With MACE-MPA-0 (machine-learned potential), we obtain for tetragonal RuWN2 [No. 123] a formation enthalpy of 0.3 eV per atom.